First-principles data

1. a-SiO₂ with a surface OH coverage of 4.1 per nm², reaction [C2H3O2]* + Ru(chd)(CO)3 → [C2H3O2]Ru(chd)(CO)2* + CO (Ru(chd)(CO)3 = tricarbonyl(1,3-cyclohexadiene)ruthenium) at a full inhibitor layer of acetic acid (bound by AcOH + OH* → C2H3O2* + H2O; 3.4 per nm²), less one molecule per cell,, 1.45 nm² periodic slab, gas held at 10 Pa: transition-state theory on rev-vdW-DF2//r2SCAN+rVV10 (remark: not checked against measurements; from a constrained structure, not a true saddle; one patch of a glass that a learned potential made; the slab has a lower form; with estimated vibrations) log10 of the first-order rate constant for reaction of the adsorbed species, in s⁻¹, at 250 °C -2.1
2. low-density amorphous InGaZnO₄ (5.53 g/cm³), In atom (bonded to 6 O; 3.95 Å from the defect) at an O vacancy (charge +2; the missing O was bonded to 2 In, 1 Ga and 1 Zn; nearest metals Zn at 2.2 Å, In at 2.5 Å, In at 2.6 Å, Ga at 3.0 Å and Ga at 3.3 Å): LAK on r2SCAN geometries (remark: such values missed their lab check, which had only other elements; a learned potential made the glass; includes a lasting rearrangement of the glass) ¹¹⁵In nuclear quadrupole coupling constant (C_Q) -127 MHz